Simulation summary

Q: What does PBEsol give for wz-Al0.75Sc0.25N:Zn,Zr with 8.33% Zn and 8.33% Zr as percentages of all cation sites (zero pressure, one Al28Sc12Zr4Zn4N48 SQS) (remark: the same calculation in r2SCAN+rVV10 missed its lab check)?
A: The squared thickness-mode coupling factor k_t² is 24.3 %.

Q: What does ωB97M-V//ωB97X-D3(BJ) give for gaseous SiCl3(NH3) (name: amminetrichlorosilicon) (remark: not checked against measurements)?
A: The first vertical ionization energy is 7.78 eV, the adiabatic IE is 5.23 eV, the EA_vert is 1.29 eV, the adiabatic EA (anion relaxes to weakly associated fragments) is 2.95 eV and the vertical photodetachment energy of the anion (loosely associated fragments) is 4.07 eV.

Task: estimate the r2SCAN result for an O atom (bonded to 2 In and 1 Ga; 2.90 Å from the defect) at interstitial H (charge +1; as a hydroxyl; nearest metals In at 2.6 Å, In at 2.6 Å, In at 2.7 Å, In at 2.8 Å and Zn at 3.5 Å) in amorphous oxide with a metal composition of In:Ga:Zn = 5:1:6 (remark: not checked against measurements; a learned potential made the glass; includes a lasting rearrangement of the glass; without the cell's charged background, about 0.2 eV higher per unit of positive charge; with the core hole its sign may differ).
Answer: O 1s binding energy shift in the initial-state approximation, relative to the O mean in the pristine film -0.08 eV and initial-state ΔBE(O 1s) vs. the same atom without the defect 0.18 eV

Task: estimate the r2SCAN+rVV10 result for Y-substituted perovskite SrHfO3 (1 Y_Hf + 1 H_i per 8 f.u.) (lowest-energy configuration found, zero stress, space group P1) (remark: not checked against measurements).
Answer: effective coordination number of Hf 5.9, greatest distance of any Hf atom from its ideal site 0.09 Å, average Y bond length 2.215 Å, shortest Y–ligand distance 2.185 Å, effective coordination number of Y 5.9 and greatest distance of any Y atom from its ideal site 0.02 Å

Q: What does HSE06 give for a Sc interstitial defect in diamond cubic Si (charge +2, spin 1/2, about C3v symmetry, nucleus: Si with 4 Si at 2.36 Å, 4.53 Å from the atom with the most spin, mean of 3 alike)?
A: The Voronoi spin population of the atom is 0.006 electrons, the s-orbital spin population in the atom's PAW sphere is 0.002 electrons and the local p-channel spin population (PAW-sphere projection) is 0.001 electrons.

Q: What does PBE0-D3(BJ)//ωB97X-D3(BJ) give for the polar dissociation of an isolated CBrI3 molecule to CBrI2⁺ and I⁻ by electron impact (remark: not checked against measurements)?
A: The 0 K thermochemical threshold energy is 6.14 eV.

Task: estimate the transition-state theory on ωB97M-V//r2SCAN+rVV10 result for tricarbonyl(trimethylenemethane)ruthenium adsorbed on a full inhibitor layer of trichloro(propyl)silane (bound by Si(nPr)Cl3 + H* → SiC3H7Cl2* + HCl; 2.6 per nm²) on a-Si3N4 with 4.3 NH2/nm² and 4.3 NH/nm² (1.16 nm² of surface per supercell) (remark: not checked against measurements; one patch of a glass that a learned potential made; the slab has a lower form; with estimated vibrations).
Answer: molecular desorption activation energy from the local Arrhenius slope at 250 °C 0.58 eV, log10 of the rate coefficient for molecular desorption in s⁻¹ at 150 °C 10.7, log10 of the rate coefficient for molecular desorption in s⁻¹ at 250 °C 12.0 and log10 of the rate coefficient for molecular desorption in s⁻¹ at 350 °C 12.9

Task: estimate the B2GP-PLYP-D3(BJ)//ωB97X-D3(BJ) result for the gas-phase dissociative electron attachment e⁻ + APTES → CH3CH2OSi(O)(OCH2CH3)CH2CH2CH2NH2⁻ + C2H5 (parent molecule: (3-aminopropyl)triethoxysilane) (remark: not checked against measurements).
Answer: 0 K thermochemical threshold energy 0.39 eV

Q: What does r2SCAN give for a Zn atom (bonded to 4 O; 3.72 Å from the defect) at interstitial H (charge +1; as a hydroxyl; nearest metals In at 2.5 Å, Ga at 2.5 Å, In at 2.6 Å, Ga at 3.0 Å and Ga at 3.0 Å) in amorphous oxide with a metal composition of In:Ga:Zn = 1:2:1 (remark: not checked against measurements; a learned potential made the glass; includes a lasting rearrangement of the glass; without the cell's charged background, about 0.2 eV higher per unit of positive charge; with the core hole its sign may differ)?
A: The Zn 1s binding energy shift in the initial-state approximation, relative to the Zn mean in the pristine film is -0.22 eV and the initial-state ΔBE(Zn 1s) vs. the same atom without the defect is 0.09 eV.

Task: estimate the PBE0-D3(BJ)//ωB97X-D3(BJ) result for the electron-attachment-induced cleavage of vapor-phase MoF2Cl3 into neutral MoF2Cl2 and the atomic chlorine anion (remark: not checked against measurements).
Answer: 0 K thermochemical threshold energy -1.23 eV

Q: What does LDA give for wz-AlN:Zn,Ta with 4.17% Zn and 2.08% Ta as percentages of all cation sites (no applied stress, one quasirandom Al45Zn2TaN48 supercell, single-domain homogeneous reversal by way of the h-BN-type structure) (remark: not checked against measurements)?
A: The switching barrier E_b is 180.5 meV per formula unit, the energy of the switched state relative to the initial state, with the dopant sites unchanged is 1.5 meV per formula unit and the c-axis spontaneous polarization, half the polarization change on switching is 134.5 μC/cm².

Q: What does ωB97M-V//r2SCAN+rVV10 give for a neutral B atom on Ga's site in 2×2 Ga adatom structure of clean GaN(0001) (slab model with a 1.05 nm² lateral cell) (remark: r2SCAN+rVV10 missed its lab check)?
A: The segregation energy from the fifth atomic layer to an adatom's place (negative if favourable) is 0.95 eV and the E_seg (atomic layer 5 → 3, negative if favorable) is -0.25 eV.